formula & symmetry & case & functional & remark & formation enthalpy [eV atom⁻¹] \\
\hline
tetragonal BaCaMnCoO5 & I4/mmm & - & r2SCAN & - & -2.38 \\
cubic Cr2CoGe & F-43m & - & MACE-MPA-0 (machine-learned potential) & - & -0.03 \\
monoclinic ordered HfS0.2Se1.6Te0.2 & Cm & - & r2SCAN+D3(BJ) & - & -1.53 \\
W2HfTiSi2Ge6 & C2 & - & PBEsol & - & -0.28 \\
YPo & Fm-3m & - & LDA & doubtful: it includes the strain energy of another functional's geometry & -1.04 \\
SrCaIn2Al2Se8 & P422 & - & PET-MAD-S 1.6+D3(BJ) (machine-learned potential) & - & -1.31 \\
triclinic HfZrNbVN4 & P1 & - & r2SCAN+rVV10 & doubtful: it includes the strain energy of another functional's geometry & -1.62 \\
monoclinic MgWO4 & C2/c & 2D form, 1 ML & rev-vdW-DF2 & - & -2.53 \\